DFT results

[PET-OMat-S (machine-learned potential)] W2RuCo (P4/mmm): wavenumber of the lowest-lying optical phonon at the Brillouin zone centre (negative if imaginary) = 81.67 1/cm
[PET-MAD-S 1.6 (machine-learned potential)] YInS2 (R-3m): wavenumber of the lowest-lying optical phonon at the Brillouin zone centre (negative if imaginary) = 47.53 1/cm
[PET-MAD-S 1.6 (machine-learned potential)] B3Al5As3Bi5 (R3m): wavenumber of the lowest-lying optical phonon at the Brillouin zone centre (negative if imaginary) = 22.33 1/cm
[SevenNet-l3i5 (machine-learned potential)] La2Cs2OSe3 (P3m1): wavenumber of the lowest-lying optical phonon at the Brillouin zone centre (negative if imaginary) = -65.59 1/cm
[MACE-MPA-0 (machine-learned potential)] Pd2CoZr3Ge3 (Amm2): wavenumber of the lowest-lying optical phonon at the Brillouin zone centre (negative if imaginary) = 88.84 1/cm
[PET-MAD-S 1.6 (machine-learned potential)] Mg2Hg4SeTe5 (Cm): wavenumber of the lowest-lying optical phonon at the Brillouin zone centre (negative if imaginary) = 18.52 1/cm
[LDA] Al3Co4Si (P4/mmm): wavenumber of the lowest-lying optical phonon at the Brillouin zone centre (negative if imaginary) = 129.6 1/cm
[MACE-MPA-0 (machine-learned potential)] Ni2CuSrF8 (Cmmm): wavenumber of the lowest-lying optical phonon at the Brillouin zone centre (negative if imaginary) = 56.06 1/cm
[Stillinger-Weber (force field)] Zn3Cd3S2Se4 (P3m1): wavenumber of the lowest-lying optical phonon at the Brillouin zone centre (negative if imaginary) = 36.50 1/cm
[MACE-MPA-0 (machine-learned potential)] PtBa4TeI2 (P2/m): wavenumber of the lowest-lying optical phonon at the Brillouin zone centre (negative if imaginary) = 34.47 1/cm
[PET-OMat-S (machine-learned potential)] PdCo2Ti3Si3 (Cm): wavenumber of the lowest-lying optical phonon at the Brillouin zone centre (negative if imaginary) = 94.53 1/cm
[GGA-PBEsol] AlPb2Mn5 (I4/mmm): wavenumber of the lowest-lying optical phonon at the Brillouin zone centre (negative if imaginary) = -80.96 1/cm
[PET-OMat-S (machine-learned potential)] Al6Ag6Ti (Immm): wavenumber of the lowest-lying optical phonon at the Brillouin zone centre (negative if imaginary) = -51.85 1/cm
[r²SCAN+D3(BJ)] C5H4N2O3S2 (P-1), at 0.5 GPa: wavenumber of the lowest-lying optical phonon at the Brillouin zone centre (negative if imaginary) = 65.44 1/cm
[GGA-PBEsol] Fe3MnS4 (P-42m): wavenumber of the lowest-lying optical phonon at the Brillouin zone centre (negative if imaginary) = 111.5 1/cm
[PET-OMat-S (machine-learned potential)] SnNiRhSc (F-43m): wavenumber of the lowest-lying optical phonon at the Brillouin zone centre (negative if imaginary) = 98.25 1/cm